Task: estimate the HSE06 (partly with r2SCAN force constants) + T-matrix and Boltzmann transport result for P at the O position (P_O) in corundum-type Ga2O3 (q = -1, defect density 1×10²⁰ cm⁻³, without phonon-carrier scattering) (remark: the same calculation in r2SCAN missed its lab check on dopants that give free carriers; the defect's scattering is probably a little low).
Answer: mean phonon-defect scattering rate at 1.5 THz (force-constant perturbation only) 8.4 ns⁻¹, mean phonon-defect scattering rate at 2 THz (force-constant perturbation only) 56 ns⁻¹, mean phonon-defect scattering rate at 3 THz (force-constant perturbation only) 190 ns⁻¹, mean phonon-defect scattering rate at 4 THz (force-constant perturbation only) 130 ns⁻¹, mean phonon-defect scattering rate at 6 THz (force-constant perturbation only) 130 ns⁻¹ and mean phonon-defect scattering rate at 8 THz (force-constant perturbation only) 170 ns⁻¹

Task: estimate the HSE06 (partly with r2SCAN force constants) + T-matrix and Boltzmann transport result for Ge on C's site in 4H-SiC [P63mc] (4H polytype, hexagonal (h) C site, charge +2, 2 unpaired electrons, no free-carrier scattering, 1e20 defects/cm³) (remark: the same calculation in r2SCAN missed its lab check on dopants that give free carriers; the defect's scattering is probably a little low; leaves out scattering by the defect's spin or reorientation; rough, as its electronic state depends on the k-points; the force constants are rough).
Answer: mean phonon-defect scattering rate at 2 THz (force-constant perturbation only) 110 ns⁻¹, mean phonon-defect scattering rate at 3 THz (force-constant perturbation only) 440 ns⁻¹, mean phonon-defect scattering rate at 4 THz (force-constant perturbation only) 130 ns⁻¹, mean phonon-defect scattering rate at 6 THz (force-constant perturbation only) 170 ns⁻¹, mean phonon-defect scattering rate at 8 THz (force-constant perturbation only) 240 ns⁻¹ and mean phonon-defect scattering rate at 12 THz (force-constant perturbation only) 140 ns⁻¹

Task: estimate the PBEsol (partly with r2SCAN force constants) + T-matrix and Boltzmann transport result for Hf at the B position (Hf_B) in BN [F-43m, #216] (q = +1, defect density 1×10²⁰ cm⁻³, without phonon-carrier scattering) (remark: the same calculation in r2SCAN missed its lab check on dopants that give free carriers; the defect's scattering is probably a little low; from a small supercell, whose images affect the defect strongly).
Answer: mean phonon-defect scattering rate at 3 THz (force-constant perturbation only) 1.5 ns⁻¹, mean phonon-defect scattering rate at 4 THz (force-constant perturbation only) 5.8 ns⁻¹, mean phonon-defect scattering rate at 6 THz (force-constant perturbation only) 57 ns⁻¹, mean phonon-defect scattering rate at 8 THz (force-constant perturbation only) 400 ns⁻¹, mean phonon-defect scattering rate at 12 THz (force-constant perturbation only) 200 ns⁻¹ and mean phonon-defect scattering rate at 16 THz (force-constant perturbation only) 130 ns⁻¹

Task: estimate the r2SCAN + T-matrix and Boltzmann transport result for C at the Zn position (C_Zn) in ZnO (1E20 defects/cm3 of charge +2, C relaxes away from the ideal site, phonon scattering by carriers not included) (remark: this method missed its lab check on dopants that give free carriers; the defect's scattering is probably a little low; the longest shear waves are probably too slow; rough, as an atom is too loosely held to be harmonic).
Answer: mean phonon-defect scattering rate at 0.5 THz (force-constant perturbation only) 0.48 ns⁻¹ and mean phonon-defect scattering rate at 1 THz (force-constant perturbation only) 19 ns⁻¹